Simulation summary

According to r²SCAN with half a core hole, an O atom (of a hydroxyl; neighbours Zn at 1.99 Å (which has 4 O), In at 2.18 Å (6 O), Zn at 2.31 Å (5 O); H at 0.978 Å; 0.98 Å from the defect) at interstitial H (charge +1; as a hydroxyl; nearest metals Zn at 2.3 Å, In at 2.5 Å, Zn at 2.6 Å, Ga at 2.6 Å and Zn at 2.8 Å) in glassy InGaZnO4 (broadening of 1 eV, energy axis shifted so the ZnO peak matches experiment) (remark: such values missed their lab check; a learned potential made the glass) has an O K-edge XANES onset energy at σ = 0.25 Mb of 533.15 eV, a normalized first moment of the O K-edge XAS spectrum over 528–548 eV of 540.18 eV, an O K-edge XANES peak energy (peak 1 of 3) of 536.8 eV, an O K-edge XAS peak position (peak 2 of 3) of 539.6 eV and a hν at O K-edge XAS peak 3 of 3 of 546.0 eV.